Calculated properties

Ti3Ga4 [I4/mmm]; r²SCAN; bare Drude plasma energy 3.58 eV; smallest principal Drude plasma energy ħω_p 3.01 eV; energy of the lowest plasmon mode 16.28 eV; solar absorptance α$_{s}$ (opaque) 48 %; visible transmittance T$_{vis}$ at a film thickness of 10 nm 23 %; hyperbolic bandwidth 0.00 eV
ZnCuPt$_{2}$La [I$\bar{4}$m2]; r²SCAN; bare Drude plasma energy 4.42 eV; smallest principal Drude plasma energy ħω_p 3.80 eV; energy of the lowest plasmon mode 10.80 eV; localised surface plasmon Q factor (−ε$_{1}$/ε$_{2}$) for 633 nm light 0.02; solar absorptance α$_{s}$ (opaque) 42 %; visible transmittance T$_{vis}$ at a film thickness of 10 nm 31 %